Calculated properties

r2SCAN+D3(BJ) gives monoclinic SbTe2 (#12) a volume of 34.1 Å³/atom.
hybrid DFT (HSE06) predicts that tetragonal Sc4Zr2ZnGaC2 (#139) (remark: doubtful: the cell and its end members may not have kept one structure) has an energy of mixing from Sc2ZrGaC and Sc2ZrZnC in the P4/mmm structure of -14.36 meV/atom.